| Formula | Space group | Functional | Remark | Energy of mixing from ZnGa2S2Te2 and ZnGa2S2Se2 in the P1 structure [meV/atom] |
|---|---|---|---|---|
| Ga2ZnS2TeSe | P1, No. 1 | LDA+U | doubtful: it includes the strain energy of another functional's geometry | 5.268 |